First-principles data

crystal  case  theory  remark  ¹¹⁵In nuclear quadrupole coupling constant (C_Q) [MHz]
glassy InGaZnO4  In atom (bonded to 5 O and 1 H; to 5 O without the defect; 2.16 Å from the defect) at interstitial H (charge -1; as H on metal; nearest metals Zn at 1.7 Å, Zn at 1.8 Å, In at 2.2 Å, Zn at 2.5 Å and In at 3.2 Å)  HSE06 on r2SCAN geometries  such values missed their lab check, which had only other elements; a learned potential made the glass; usually not the lowest form at this charge  241